Simulation summary

## GeSe, neutral Se vacancy in a sheet, 36 atoms per supercell
DFT-LDA results
electron affinity: 3.83 eV

## BaSn5 (space group P6/mmm), (11-20) surface plane, 8.0 Å slab
DFT (PBEsol) results
calculated band gap: 0.00 eV
observed: bulk BaSn5 (hP6-BaSn5 type, P6/mmm): band gap = 0 eV (a metal, no gap)

## HfZrO4 (space group P2_1)
MACE-MPA-0 (machine-learned potential) results
energy of formation: -3.61 eV/atom

## spinel Cd2SnO4, neutral Cd vacancy, 28 atoms per supercell
r2SCAN meta-GGA results
net spin moment of the cell: 2 μB
largest spin moment on one atom: 0.189 μB

## MgSiO3 (space group C2/m), (100) surface plane, 6.3 Å slab
DFT (PBE) results
ionization energy: 7.71 eV

## Sc5InN6 (space group C2/m)
DFT (PBEsol) results
calculated widest gap near the Fermi level: 0.591 eV
calculated gap between filled and empty levels: 0.591 eV

## laitakarite (Bi4Se3), neutral Se vacancy (3-fold site), Bi-rich chemical potentials, 28 atoms per supercell, biaxial ε_∥ = +0.8% in (0001)
PET-MAD-S 1.6+D3(BJ) (machine-learned potential) results
defect formation energy: 1.14 eV

## IrCoGeSi (space group P21), (100) surface, 4.6 Å film
r²SCAN+rVV10 results
calculated band gap: 0.00 eV